crystal & system & method & remark & transition-state energy relative to that on the clean surface, both referenced to the gas phase [eV] \\
\hline
(CH3)3CNH2* → CH3C(CH2)(CH3)NH2* + H*, Ru(0001), 1.9 chd nm⁻² precoverage & 1.59 nm² cell, chd: 1,3-cyclohexadiene & r2SCAN+rVV10//rev-vdW-DF2 & the same calculation in rev-vdW-DF2 missed its lab check on clean surfaces' barriers; the clean surface's cell may differ in width & 0.53 \\
dissociation of adsorbed HCOOH to adsorbed HCOO and H on Rh(111) with 1.3 preadsorbed acetylacetonate ligands per nm² & 1.57 nm² cell, acac: acetylacetonate & optB88-vdW//rev-vdW-DF2 & the same calculation in rev-vdW-DF2 missed its lab check on clean surfaces' barriers; the clean surface's value is doubtful; the clean surface's cell may differ in width & -0.09 \\